| formula | space group | system | method | remark | highest zone-center phonon frequency [cm⁻¹] |
|---|---|---|---|---|---|
| Nb7Ir | I4/mmm, no. 139 | cell parameters taken from V7Ir | DFT (r2SCAN) | without LO-TO splitting | 360 |
| CsK3AuCl3 | Pm-3m, no. 221 | - | DFT (PBEsol) | without LO-TO splitting | 155 |